First-principles data

Ti2NbMo3 (Amm2), (010) surface, 4.4 Å film by DFT (LDA) (remark: doubtful: it includes the strain energy of another functional's geometry) => γ_surf 2.7 J/m²
Pb5S3Se2 (I4/mmm), (110) surface, 9.0 Å film by rev-vdW-DF2 => E_vac − E_CBM 3.7 eV
Co3Ga4 (R-3m, no. 166), substitutional Ir impurity at the Co site (11-fold site), 1/12 substitution by DFT-PBEsol => a 4.022 Å, c lattice constant 19.34 Å, average nearest-neighbor distance at the 11-coordinate dopant site 2.602 Å, change in cell volume per atom 1.859 %
PtPd2Ge4 (P-1, no. 2) by DFT (LDA) => mean density of states in a window of roughly ±0.4 eV centred on EF 0.359 states/eV per atom